r2SCAN+rVV10, for the best-conducting or the mean polarisation gives NaBa3N [P63/mmc] an energy ħω_pl of the lowest plasma resonance (highest-conductivity or mean polarisation) of 6.89 eV. r2SCAN, for the best-conducting or the mean polarisation predicts that Cu₂BaSi₂ [I4/mmm] (remark: above a zero of ε1 at 1.84 eV that is too damped to count) has an energy ħω_pl of the lowest plasma resonance (highest-conductivity or mean polarisation) of 13.72 eV. r2SCAN+rVV10, for the best-conducting or the mean polarisation gives BeAs [F4̄3m] an energy ħω_pl of the lowest plasma resonance (highest-conductivity or mean polarisation) of 3.43 eV. r2SCAN, for the best-conducting or the mean polarisation predicts that Be₂Pd₂Ca [I4/mmm] has an energy ħω_pl of the lowest plasma resonance (highest-conductivity or mean polarisation) of 8.09 eV.